First-principles data

bare rutile GeO2(110), ordered monolayer of the amine C4H11N (R-NH2 → RNH2*, R = butyl) | r2SCAN+rVV10 on rev-vdW-DF2 geometries (remark: not checked against measurements; sensitive to the slab's thickness; a small difference, which magnifies errors; at one density or more, not every molecule is bonded to the surface) | differential reaction energy per molecule from 3.74 to 4.20 molecules/nm² (negative = favorable) -0.3 eV
the gas-phase protolysis Sb(N(CH3)2)3 + HCl → Sb(N(CH3)2)2Cl + HN(CH3)2 | ωB97X-D3(BJ) | Sb–Cl internuclear separation for the new bond in the first-listed product 2.39 Å | Mayer bond order of the first product's new antimony–chlorine bond 0.91 | partial atomic charge (Hirshfeld) on Sb in product 1 0.47 e | d(H–N) of the new bond in the second product 1.01 Å | Mayer bond order (MBO) of the newly formed H–N bond in the second product 0.98